First-principles data

[PBE0-D3(BJ) on r2SCAN+rVV10 geometries] amorphous MgSiO3, reaction Si-O + H2O → Si-OH + H-O of one molecule with one Si-O bond, at one 1.61 Å bond picked as typical, with the attacked Si bonded to 4 O, and the leaving O to 1 Si and 3 Mg at angles of 82°, 99° and 113° to the bond (remark: a learned potential made the glass; the attacked bond doesn't fully break): calculated electronic gap of the cell at k = 0 in the transition state (TS) = 6.23 eV, calculated zone-center band gap of the reacted supercell = 6.23 eV
[HSE06 on r2SCAN geometries] InGaZnO₄ (amorphous, quench rate = 3 K/ps), O atom (bonded to 2 In and 1 Ga; 3.78 Å from the defect) at interstitial H (charge -1; as H on metal; nearest metals Ga at 1.7 Å, Zn at 1.8 Å, Ga at 2.5 Å, In at 2.9 Å and In at 3.2 Å) (remark: such values missed their lab check; a learned potential made the glass; usually not the lowest form at this charge): ¹⁷O C_Q = 5.60 MHz
[DD-PBE0 on HSE06 geometries] diamond cubic Si, substitutional Ir atom (Ir(Si)), charge 0, spin 1/2, about C3v symmetry, nucleus: Si with 4 Si at 2.35 to 2.36 Å, 5.86 Å from the atom with the most spin, mean of 3 alike: local spin population from Voronoi analysis = 0.024 electrons
[rev-vdW-DF2] antiparallel bilayer of SnS2 on H-MoTe2 midway between AbA BaC and AbA CbA stacking, stacking order: bottom → top, anions: uppercase, in-plane lattices: strained to match (remark: not checked against measurements; rough, as the gap is nearly or fully closed): out-of-plane potential difference (top minus bottom, in vacuum) = -244.9 mV
[PBE0-D3(BJ) on r2SCAN+rVV10 geometries] amorphous Si₃₆N₂₂C₂₈H₅₄ (SiCN:H, [H] = 39 at.%), reaction Si-C + HBr → Si-Br + H-C of one molecule with one Si-C bond, for one 1.92 Å Si–C bond selected for low transition-state energy, attacked Si coordinated by 2 N and 2 C, leaving C by 1 H and 3 Si, at 93°, 102° and 146° to the breaking bond (remark: barely checked against measurements; the glass is a bond-switching model; probably about 0.2 eV too low, to judge by coupled cluster on molecules; the highest of 2 saddles): E(TS) − E(free molecule) − E(empty glass) = -0.22 eV, activation energy Ea from the lowest-energy pre-reaction state at the bond = 0.33 eV
[HSE06] La3Pd4Si4 (Immm), r2SCAN structure, axes a < b < c: Sharvin conductance per unit area through the (001) plane = 0.281 ×10¹⁵ S/m², Sharvin conductance per unit area through the (100) plane = 0.529 ×10¹⁵ S/m², Sharvin conductance per unit area through the (010) plane = 0.455 ×10¹⁵ S/m², Sharvin conductance per unit area through the (110) plane = 0.491 ×10¹⁵ S/m², Sharvin conductance per unit area through the (101) plane = 0.527 ×10¹⁵ S/m², Sharvin conductance per unit area through the (011) plane = 0.453 ×10¹⁵ S/m²
[r2SCAN] amorphous Ga₂O₃ (a-Ga₂O₃), O atom (bonded to 3 Ga; 3.16 Å from the defect) at an O vacancy holding one H (charge +1; as H on metal; the missing O was bonded to 3 Ga; nearest metals Ga at 1.8 Å, Ga at 1.8 Å, Ga at 2.6 Å, Ga at 3.1 Å and Ga at 3.4 Å) (remark: not checked against measurements; a learned potential made the glass; without the cell's charged background, about 0.2 eV higher per unit of positive charge; with the core hole its sign may differ): initial-state contribution to the O 1s binding energy shift from the average over O atoms in the defect-free film = 0.28 eV, initial-state contribution to the O 1s binding energy shift, referenced to the same atom with no defect present = 0.03 eV
[r2SCAN-D4//ωB97X-D3(BJ)] gaseous La(OH)2, name: dihydroxolanthanum (remark: not checked against measurements): IP_vert = 5.09 eV, first adiabatic ionization energy = 4.94 eV, electron affinity at the fixed neutral geometry = 0.41 eV, adiabatic electron affinity EA_ad = 0.39 eV, vertical detachment energy (VDE) of the anion = 0.45 eV
[scalar-relativistic r2SCAN] an isolated pair of neutral Y and Mo atoms, lowest electronic state found: highest occupied orbital eigenvalue εH at 0.7 Å = -4.02 eV, highest occupied orbital eigenvalue εH at 0.8 Å = -4.40 eV, highest occupied orbital eigenvalue εH at 0.9 Å = -5.01 eV, highest occupied orbital eigenvalue εH at 1 Å = -5.62 eV, highest occupied orbital eigenvalue εH at 1.1 Å = -4.93 eV, highest occupied orbital eigenvalue εH at 1.2 Å = -4.64 eV
[r2SCAN] 4H-SiC (P6₃mc, hexagonal), interstitial N atom (Nᵢ), at the global minimum of its migration energy profile (remark: a rival form or path lies close; the supercell may bias an open shell's anisotropy; not checked against measurements): lowest principal value of the force dipole tensor at defect charge q = 0 (positive when it dilates the crystal) = 8.5 eV, intermediate eigenvalue of the elastic dipole tensor in charge state 0 (positive for lattice expansion) = 8.8 eV, largest principal value of the elastic dipole tensor in charge state 0 (positive for lattice expansion) = 31.6 eV
[LAK] LiAu3Sn4 (P63mc), r2SCAN structure: Sharvin conductance per unit area through the (0001) plane = 0.232 ×10¹⁵ S/m², Sharvin conductance per unit area through the (101̄0) plane = 0.418 ×10¹⁵ S/m², Sharvin conductance per unit area through the (112̄0) plane = 0.422 ×10¹⁵ S/m², Sharvin conductance per unit area through the (101̄1) plane = 0.418 ×10¹⁵ S/m²
[r2SCAN+rVV10] freestanding Hf₀.₅Zr₀.₅O₂ membrane with (001) faces and 8 cation layers, derived from the polar oIII polymorph (Pca2_1), c-axis polarization, alternating hafnium and zirconium planes, uptake of 1 OH⁻ per 26 Å² on the positive face and as many H⁺ on the negative face (remark: not checked against measurements; sensitive to the arrangement of H; the k-mesh can miss a band edge): ionisation energy EI on the P+ side = 6.63 eV, ionization energy of the negative polar surface = 6.35 eV, EA (positive polar face) = 2.69 eV, P− surface electron affinity = 2.40 eV, calculated VBM–CBM gap (counting any surface states) = 3.94 eV